Calculated properties

Calculations on ordered TiTa0.5Nb0.5 in #216 with GGA-PBE yield a formation energy of 0.05 eV atom⁻¹.
Calculations on KBe2F5 in P31m with r²SCAN+rVV10 yield a formation energy of -3.44 eV atom⁻¹.
Calculations on C20Sb3O2F5 in P-1 with r²SCAN+rVV10 yield a formation energy of -0.70 eV atom⁻¹.
With GGA-PBE, we obtain for Mg2Nb3B4O3 in #164 a formation energy of -1.52 eV atom⁻¹.